Calculated properties

formula, space group, system, functional, result
ordered NbS0.5Se1.5, "P3m1, no. 156", "sulfur-site nitrogen, 1/4 substitution", PBE+D3(BJ), "a-axis lattice constant 3.380 Å; length of lattice vector c 12.37 Å; ⟨d_NN⟩ (dopant site, 3-fold coordination) 2.022 Å; volumetric strain based on volume per atom -1.181 %"
argentic oxide (AgO), "P4_2/mmc, no. 131", "neutral hydrogen interstitial, supercell of 32 atoms, under oxygen-rich conditions", r2SCAN, formation energy E_f 2.0 eV